Ni5Fe2V (I4/mmm)
functional: r2SCAN meta-GGA
remark: doubtful
bulk modulus B_0: 196 GPa